First-principles data

Calculations on hexagonal NbCo3 (P6_3mc, hexagonal) with AM05 yield a formation energy of -0.13 eV per atom. In the lab, NbCo3 (phase not stated) shows a formation enthalpy of -14.1 kcal/mol (298 K).